Computed values

compound; symmetry; functional; bulk modulus K [GPa]; measured
La2CuO4; Cmce; r2SCAN+U; 134; bulk modulus = 114.5 GPa (polycrystal, 298 K, high-density powder samples)
LiGe₃Te₄; Pm3̄m, no. 221; r2SCAN+rVV10; 53; -